With r2SCAN+rVV10, we obtain for an O atom (bonded to Mo) of intact adsorbed MoOCl4 on hydroxylated anatase TiO₂(001) surface (4.7 terminal OH/nm²) (coverage 0.78 per nm²) (remark: the real surface's full reconstruction is left out) a r(O-Mo) of 1.65 Å and a vertical offset Δz from the highest non-H atom of the pre-adsorption surface of 4.0 Å. With DFT (r2SCAN), we obtain for Cl_Se-doped wurtzite CdSe (P63mc, 1.39% of Se sites, 2.4×10²⁰ cm⁻³) (periodic array of neutral dopants, at the undoped r2SCAN+rVV10 lattice, no spin-orbit coupling) (remark: not checked against measurements) a number of free electrons per dopant atom of 1. Calculations on the reaction Se-Se + HCl → Se-Cl + H-Se of one molecule with one Se-Se bond in GeSe₂ with an amorphous structure (at one 2.35 Å bond picked as typical, with the attacked Se bonded to 1 Se and 1 Ge, and the leaving Se to 1 Se and 1 Ge at an angle of 99° to the bond, in the product) with r2SCAN+rVV10 (remark: a learned potential made the glass) yield a d(Se_attacked–Se_leaving) of 3.87 Å, a distance between the attacked Se and the Cl of the molecule of 2.20 Å, an interatomic distance between the reacting molecule's Cl and the migrating H of 4.28 Å and an interatomic distance between the departing Se and the migrating H of 1.56 Å. With DFT (r2SCAN), we obtain for Bi_Ga in monoclinic Ga₂O₃ (on the Ga site with 6 O neighbours at a mean 2.00 Å, net spin 1 μB at charge +1 and 0 μB at charge 0) (remark: the host also self-traps holes; such barriers missed their lab check, and real ones can be far lower) a classical hole capture barrier at charge 0 from the configuration coordinate diagram of 0.08 eV and a non-radiative hole-capture barrier by Marcus theory, starting from charge state 0 of 0.06 eV. With DFT (r2SCAN), we obtain for an H atom (neighbours Ga at 1.72 Å (which has 4 O), In at 1.84 Å (4 O); nearest O at 2.38 and 2.42 Å) at an O vacancy with one H 3.9 Å away (charge 0; as H on metal; the missing O was bonded to 1 In and 2 Ga; the metals nearest to the vacant site are Ga at 1.8 Å, In at 1.8 Å, Ga at 2.3 Å, In at 3.3 Å and Ga at 3.5 Å) in amorphous In-Ga oxide (In:Ga = 1:5) (remark: not checked against measurements; a learned potential made the glass; this form is never the stable one in HSE06) an A_iso(¹H) of 3.1 MHz, a principal hyperfine parameter A_ii of ¹H (smallest in magnitude) of 2.3 MHz, a principal value of A(¹H) with the second-largest magnitude of 2.5 MHz and an A_max(¹H) (hyperfine principal value of largest magnitude) of 4.6 MHz. With a mean-field microkinetic model on optB88-vdW//rev-vdW-DF2 (worse than guessing on published processes), we obtain for thermal (non-plasma) ALD of cobalt on Co(0001): Co(Me-amd)2 followed by (CH₃)₂NNH₂ (doses: 10 Pa for 2 s then 100 Pa for 10 s, with 5 s purges, Me-amd: N,N'-dimethylacetamidinate) (remark: this model missed its lab check; the model has no sink for the precursor's carbon, so any that stays limits growth; saturation is unsure, as dense layers rebuild the surface; no growth of Co, with solid C favoured; that may be false, as this functional puts deposition too far uphill) a net GPC (Co, 100 °C) of 0.00 atoms/nm², a net GPC (Co, 200 °C) of 0.00 atoms/nm², a net GPC (Co, 300 °C) of 0.00 atoms/nm² and a net GPC (Co, 400 °C) of 0.00 atoms/nm². Calculations on the etch step Cl2(g) → Cl (on the site's neighbour Si) + Cl (on the site's own Si), with the surface's Si-Si parted (the first reaction of Cl2 near the Si-Si back bond of (*O)(*Si)(*SiCl)SiCl; O inserted in one of its back bonds) on Si(100)-(2×1), with one Cl on each dimer atom (1.18 nm² cell) with HSE06-D3(BJ)//r2SCAN+rVV10 (remark: r2SCAN+rVV10 missed its lab check on barriers; another bond may react more easily) yield an E_a (from the adsorbed state) of 0.77 eV, an energy of the transition state with respect to the infinitely separated reactants of 0.56 eV, a reverse barrier height of 2.84 eV and an overall energy barrier (largest rise from any state to a later one) of 0.77 eV. With one-shot HSE06 on r2SCAN+rVV10 orbitals and geometries, we obtain for a freestanding HfO₂ membrane with (010) faces and 6 cation layers, derived from the polar oIII polymorph (Pca2_1) (polar axis c, 2×1 cell, bare, doped with 2 La for Hf and 1 O vacancy per 53 Å² cell, dopants in the middle layers) (remark: not checked against measurements; includes the doped film's leaving its phase) a La dopant formation energy with hexagonal La₂O₃ as source and monoclinic HfO₂ as sink of -0.419 eV per La. With RPBE//r2SCAN+rVV10, we obtain for the etch step *TaF2 + *F → TaF3(g) (the Ta is an adatom, and takes F from the terrace) on Ta(110) with 0.8×10¹⁴ F/cm² on its terrace (1.23 nm² cell) (remark: not checked against measurements; a structure isn't fully relaxed) an overall activation barrier including product desorption (maximum energy increase from any state to a subsequent one) of 2.89 eV. With hybrid DFT (HSE06), we obtain for C on O's site next to Si on Zr's site in monoclinic ZrO2 (P21/c) (charge +1, spin 1/2, on the O site with 4 Zr at a mean 2.21 Å, about C1 symmetry, nucleus: Si with 3 O at 1.64 to 1.67 Å and 1 C at 1.86 Å, part of the defect, 1.86 Å from the atom with the most spin) (remark: this charge is never the stable one) a ∫(ρ↑ − ρ↓) dV over the atom's Voronoi cell of 0.026 electrons, a N_s↑ − N_s↓ in the atom's PAW sphere of -0.004 electrons, a spin-up minus spin-down p occupation in the atom's PAW sphere of 0.001 electrons and a N_d↑ − N_d↓ in the atom's PAW sphere of 0.009 electrons. With PBEsol on rescaled r2SCAN geometries, we obtain for a freestanding 0.68-nm-thick (11-20)-oriented thin film of Ru (P6₃/mmc) (5 atomic layers, with 5 H atoms/nm² adsorbed in an ordered layer on the top face) (remark: functionals differ widely on its moments) a DOS at E_F per conductor atom of 1.45 states/(eV atom). Calculations on Siᵢ in luzonite Ga₃AlAs₄ (P-43m) (an ordered alloy, with the pure elements as reservoirs) with r2SCAN with HSE06 band edges (remark: a lower state may be missing; not checked against measurements) yield an E_form (E_F at midgap) of 4.17 eV and a favored charge state for the Fermi level at the gap center of 2 e. Calculations on a free-standing (100) slab of antipolar orthorhombic (Pbca) Hf₀.₅Zr₀.₅O₂ with 6 cation layers (indexed on a 10.0 × 5.2 × 5.1 Å cell, Hf and Zr in alternate planes, with 2 HF taken up on each face per 27 Å² cell) with one-shot HSE06 on r2SCAN+rVV10 orbitals and geometries (remark: not checked against measurements; sensitive to the arrangement of H; the k-mesh can miss a band edge) yield an electron affinity from the bulk CBM, averaged over both surfaces of 3.10 eV. With harmonic transition-state theory on optB88-vdW//rev-vdW-DF2, we obtain for the elementary step SiH₃N(CH₃)₂* ⟶ N(CH₃)₂* + SiH₃* on TaSi₂(10-12) (Si termination) precovered with 7.9 CH₃/nm² (1.53 nm² cell) (remark: the same calculation in rev-vdW-DF2 missed its lab check on clean surfaces' barriers; the layer has a lower arrangement that the search missed; the saddle has no imaginary mode on a rigid slab; the surface itself rearranges; the layer rearranges into a higher form than its reference, and a lower one may exist; may be too fast, as any rise to the separated fragments isn't counted) a log10(s_r) at 300 °C, with s_r the reactive sticking coefficient without blocking by the layer of -15.5. With r2SCAN ΔSCF on r2SCAN+rVV10 geometries, we obtain for a surface Ga atom (bonded to 3 As, and to Cl of the adsorbate; 0.4 Å below the adsorbate-free surface's top heavy atom) beside reacted SiCl4 (split into Cl3Si (on As) and Cl (on Ga)) on clean In₀.₅Ga₀.₅As(110) (coverage 0.69 per nm²) (remark: its lab check passed, but had no case like this; the alloy is an ordered stand-in; its calibration, in a metal, may not carry over; other products may be lower) a Ga 2p3/2 binding energy (referenced to the vacuum level of the adsorbate-free surface, calibrated to one measured line) of 1121.92 eV. Calculations on dissociation of adsorbed SiF₃N(CH₃)₂ into adsorbed SiF₂N(CH₃)₂ and an adsorbed F atom on Si-terminated MnP-type RhSi(011) (axes b < a < c) with harmonic transition-state theory on optB88-vdW//rev-vdW-DF2 (remark: the same calculation in rev-vdW-DF2 missed its lab check on barriers; the saddle is mainly another motion than the bond's breaking) yield a log10 of the reaction probability per gas-surface collision at 300 °C of -0.4. With rev-vdW-DF2, we obtain for the band of the Ga-O stretch of OH bonded to Ga and W (mixed with the antisymmetric W-F stretch of F bonded to W; Ga-F stretch of F bonded to Ga and W; one mode per cell) at the reacting site after the step O-H* + WF6 → O-WF5* + HF on amorphous InGaZnO₄ surface with 6.9 OH groups per nm² (1.2 nm² cell) (remark: such values missed their lab check in r2SCAN+rVV10; one small patch, and a learned potential made the glass; the product may have lower forms) a harm. freq. of 557 1/cm. With rev-vdW-DF2, we obtain for the band of the Hf-O stretch of OH bonded to Hf (one mode per cell) at the reacting site after the step O-H* + RuCp2 → O-Ru(C5H5)* + CpH on hydroxylated (-111) surface of monoclinic HfO₂ with 2.3 terminal OH/nm² and 2.3 bridging OH/nm² (1.3 nm² cell) (remark: not checked against measurements; the product may have lower forms; less sure, as it couples to atoms that were held) an IR intensity per cell with the field normal to the surface of 20 km/mol. Calculations on thermal ALD of Rh on Rh(100) from [RhCl(CO)2]2, then HCOOH (doses: 10 Pa for 2 s then 100 Pa for 10 s, with 5 s purges) with a mean-field microkinetic model on r2SCAN+rVV10//rev-vdW-DF2 (worse than guessing on published processes) (remark: this model missed its lab check; the model has no sink for the precursor's carbon, so any that stays limits growth; self-limited growth) yield a net GPC (Rh, 100 °C) of 1.3 atoms/nm², a net GPC (Rh, 200 °C) of 10 atoms/nm² and a net GPC (Rh, 300 °C) of 12 atoms/nm². Calculations on Zn on Zr's site in amorphous Ni50Zr50 (mean over sites) with DFT (r2SCAN) (remark: a learned potential made the glass) yield a Bader charge of Zn of -0.29 e, a Bader atomic volume of Zn of 16.0 Å3, a local magnetic moment of Zn of 0 μ_B and a nearest-neighbor distance of Zn of 2.50 Å. With ωB97M-V/C-PCM//B3LYP-D4, we obtain for the Ge-H bond cleavage of cluster Ge(GeH₃)₃-H (Ge model) by OH⁻(aq) with N(CH₃)₄⁺(aq) (3 further explicit waters, etchant at 1 mol/L, its parts already together, direct path with no adduct) (remark: this method missed its lab check) a relative Gibbs energy of the pre-reactive complex (25 °C, separated reactants as zero) of 36.0 kJ/mol, a ΔG of the intermediate vs. separated reactants (bond broken, new group bound to the center, 25 °C) of 110.9 kJ/mol, a G_rel of the 2nd TS (H transfer, 25 °C, reference: reactants at infinite separation) of 112.0 kJ/mol and a ΔG of the product complex vs. separated reactants (25 °C) of 16.7 kJ/mol. Calculations on S on C's site next to a vacancy of Si in 4H-SiC (P63mc) (in its lowest form at each charge) with DD-r2SCAN (remark: not checked against measurements) yield an Ω_rel for q = -1 with E_F at the valence-band maximum of 8.1 Å3, a relaxation volume for q = -1, E_F at the CBM of 7.6 Å3, a sensitivity of the defect formation energy to biaxial tensile strain in the (001) plane, charge state -1, electron chemical potential at the VBM of -145 meV/%, a strain sensitivity of the defect formation energy under [100] uniaxial tensile stress, signed minimum over orientations (q = -1, Fermi level at VBM) of -76 meV/% and a max ∂E_form/∂ε for [100] uniaxial stress, tension positive, maximum taken over orientations, charge state q = -1, ε_F = VBM of -35 meV/%. Calculations on a Mg_Al-Ga_Al pair in corundum (Al₂O₃) (charge +1, spin 1, about C1 symmetry, nucleus: Mg with 6 O at 1.94 to 2.34 Å, part of the defect, 2.34 Å from the atom with the most spin) with hybrid DFT (HSE06) (remark: the isotropic part lacks core polarization) yield a ²⁵Mg isotropic hyperfine coupling constant of 1.15 MHz and a ²⁵Mg axial hyperfine parameter b (A∥ = a + 2b) of -0.29 MHz. With DFT (PBEsol), we obtain for vacancies created by randomly removing Al atoms in PtAl₂ (Fm-3m) (5.8 per 100 lattice sites, or 9% of the Al sites) (remark: the lattice partly rebuilt itself on relaxing; a cell changed shape, which a film might not allow) an RMS atomic displacement from lattice sites of 0.40 Å and a largest principal strain against the equal-volume perfect lattice in any cell, good to 2 points of 7.0 %.